| Compound | Space group | Functional | Remark | Result |
|---|---|---|---|---|
| Bi3Te2S | P-3m1 | r2SCAN+rVV10 | may be too low, without LO-TO splitting | highest phonon frequency 213 cm-1 |
| ZrCu2P2 | P-3m1 | DFT (r2SCAN) | - | highest phonon frequency 386 cm-1; mean phonon frequency 213 cm-1; Debye temperature of the mean phonon frequency 408 K; widest phonon gap 89 cm-1; zero point energy 39.6 meV/atom; isochoric specific heat at 298 K 0.402 J/(g K) |
| lanthanum calcium borate (CaLa2B10O19) | C2 | DFT (r2SCAN) | - | highest phonon frequency 1519 cm-1; highest longitudinal phonon frequency at gamma 1519 cm-1; mean phonon frequency 630 cm-1; Debye temperature of the mean phonon frequency 1209 K; widest phonon gap 91 cm-1; zero point energy 117.2 meV/atom |
| NdCrS3 | Pnma | DFT (r2SCAN) | - | highest phonon frequency 381 cm-1; highest longitudinal phonon frequency at gamma 380 cm-1; mean phonon frequency 219 cm-1; Debye temperature of the mean phonon frequency 419 K; widest phonon gap 0 cm-1; zero point energy 40.6 meV/atom |